Simulation summary

Compound & Case & Theory & Remark & E_vac − EF [eV] \\
\hline
TaCo2Ni & (100)-cut slab, about 9 Å thick & HISS & doubtful & 4.40 \\